Calculated properties

Within HSE06, a (110)-oriented Hg2AgBS4 surface (Pmn2_1) (outermost layer Ag, subsurface S, from the bulk band edges) is found to have an electron affinity of 4.3 eV.
a (10-10)-oriented alpha-Zr2N2S surface (outermost layer half a layer of S, subsurface ZrN) was studied in r2SCAN, where its outer atoms move out from slab middle (S) equals 0.41 Å.
a (111)-oriented spinel Sc2CdSe4 surface (outermost layer half a layer of Sc, subsurface Cd, from the bulk band edges) was studied in HSE06, where its electron affinity equals 4.0 eV.
Within RPA+ on HSE06's orbitals, Cr interstitial migration in β-gallium(III) oxide (+3 charge state, unpaired electrons: 3) (remark: In r2SCAN a form with the displaced host atom further from the guest, or the host further rearranged, lies up to 0.3 eV below the lowest compact form; By the program's test, r2SCAN's top is a crossing of two electronic states, and not a smooth saddle; this method missed its lab check) is found to have a migration barrier (along [0 0 1]) of 1.38 eV.